Simulation summary

Calculations on amorphous HfSrON (25.9 at.% Hf, 13.3 at.% Sr, 52.3 at.% O and 8.5 at.% N) with r2SCAN+rVV10 (remark: a learned potential made the glass) yield a density of 7.678 g/cm³, a Young's modulus (Y) of 97.083 GPa, an avg. CN of cations of 6.099, a mean bond distance of 2.280 angstrom and an energy of formation of -3.290 eV/atom.

Calculations on amorphous SiLaMgON (30.8 at.% Si, 4.1 at.% La, 2.6 at.% Mg, 46.2 at.% O and 16.2 at.% N) with a learned potential yield a density of 3.042 g/cm³, an atomic number density ρ0 of 74.130 atoms/nm³ and a cation coordination number (average) of 4.348.

With HSE, we obtain for a C substitutional on O (C_O) in amorphous Ta₂O₅ (mean over sites) (remark: this method failed its lab check; a learned potential made the glass) a (2-/0) level relative to the valence band maximum of 3.41 eV, a (2-/0) level's depth below the conduction band minimum of 1.47 eV, a (2-/2+) level relative to the valence band maximum of 3.40 eV and a (2-/2+) level's depth below the conduction band minimum of 1.48 eV.

With r2SCAN+rVV10, we obtain for amorphous Se-Sb-Te (39 at.% Sb and 21 at.% Te, balance Se) (remark: a learned potential made the glass; its conductivities tend to be high) a Cahill-Pohl lower limit to the thermal conductivity at 300 K of 0.25 W/(m·K), a high-temperature minimum thermal conductivity (Cahill model) of 0.25 W/(m·K), a longitudinal sound speed cL of 2.24 km/s and a S-wave velocity of 1.19 km/s.

Calculations on amorphous hafnium zirconium lanthanum oxide (Hf₀.₆₆Zr₀.₂₆La₀.₀₈O₁.₉₆) with r²SCAN (remark: a learned potential made the glass) yield a total dielectric constant (electronic + ionic) of 19.980.

Calculations on Zr-Ti-Si glass (33 at.% Ti and 11 at.% Si, balance Zr) with r²SCAN (remark: a learned potential made the glass) yield a specific heat capacity in the harmonic approximation at 100 K of 0.227 J/(g K), a specific heat capacity in the harmonic approximation at 150 K of 0.284 J/(g K), a specific heat capacity in the harmonic approximation at 200 K of 0.312 J/(g K), a specific heat capacity in the harmonic approximation at 250 K of 0.326 J/(g K), a specific heat capacity in the harmonic approximation at 300 K of 0.335 J/(g K) and a specific heat capacity in the harmonic approximation at 400 K of 0.344 J/(g K).

Calculations on a Cd substitutional on Si (Cd_Si) in amorphous SiO₂ with HSE (remark: this method missed its lab check; a learned potential made the glass; HSE06 spreads holes too much in silica; often inside a band) yield a standard deviation of the vertical 0 → -1 trap level above the valence band edge, taken over sites of 0.30 eV.

Calculations on amorphous Te-Se-Ge-Sn (38 at.% Se, 12 at.% Ge and 11 at.% Sn, balance Te) with r2SCAN+rVV10 (remark: a learned potential made the glass) yield a specific heat capacity in the harmonic approximation at 500 K of 0.242 J/(g K) and a specific heat capacity in the harmonic approximation at 600 K of 0.243 J/(g K).